First-principles data

Task: estimate the GGA-PBEsol result for Sr₂GaO₃H (I4mm, No. 107).
Answer: θD^el 452.5 K

Q: What does GGA-PBEsol give for KLiCdS2 (P3m1)?
A: The mh* (harmonic average over directions) is 0.639 mₑ, the GH is 20.76 GPa, the Young's modulus (Voigt–Reuss–Hill average) is 52.34 GPa, the elastic constant C11 is 67.79 GPa and the elastic constant C12 is 25.77 GPa.

Task: estimate the r²SCAN+D4 result for La₂LiCuSi₂ (P6̄m2, No. 187).
Answer: theoretical energy band gap 0.00 eV

Task: estimate the GGA-PBEsol result for B₂NP (R3m, No. 160) (+1.5% biaxial strain parallel to (0001)).
Answer: E_strained − E_unstrained 6.097 meV per atom and avg. in-plane stress (+ = tension) 7.404 GPa